DFT results

- SiO2/4H-SiC (polar faces, model 4), regular C-C bond with added H (charge 0; spin moment 1 μB; 1.0 Å into the 4H-SiC from the interface at the Si face (0001) of 4H-SiC; nearest its centre are C at 0.7 Å, C at 1.2 Å and H at 1.3 Å) in a stack: PBEsol on HSE06 geometries (remark: atoms' shifts narrowly missed their lab check; one small model of the interface; the passivant doesn't stay bonded at the defect; the named bond stays whole, and another breaks) defect-induced initial-state O 1s CLS of a single atom at 4.0 Å from the centre of the defect 0.00 eV
- SiO2/Si(110) interface, Si vacancy (charge 0; 1.0 Å into the Si from the interface; nearest its centre are O at 1.4 Å, Si at 2.3 Å and Si at 2.4 Å) in a stack: PBEsol on HSE06 geometries (remark: atoms' shifts narrowly missed their lab check; one small model of the interface; atoms move off their sites) defect-induced initial-state O 1s CLS of a single atom at 1.4 Å from the centre of the defect 0.29 eV, defect-induced initial-state Si 2p CLS of a single atom at 2.3 Å from the centre of the defect -0.22 eV, defect-induced initial-state Si 2p binding-energy shift for one atom 2.4 Å from the defect center (lower-valued of 2 site types at that distance) 0.30 eV, defect-induced initial-state Si 2p binding-energy shift for one atom 2.4 Å from the defect center (higher-valued of 2 site types at that distance) 0.68 eV, defect-induced initial-state Si 2p CLS of a single atom at 2.9 Å from the centre of the defect 0.23 eV, defect-induced initial-state O 1s CLS of a single atom at 3.3 Å from the centre of the defect 0.03 eV